Task: estimate the HSE06 result for AuPdSb2 (space group P-3m1, no. 164) (at 2 GPa).
Answer: density of states N(E) averaged over approximately E_F ± 0.2 eV 0.318 states/eV per atom and average v_F 9.157 10⁵ m/s

Q: What does r2SCAN give for Ta3ZrSi3Ge (space group Pm, no. 6)?
A: The density of states N(E) averaged over approximately E_F ± 0.2 eV is 0.489 states/eV per atom.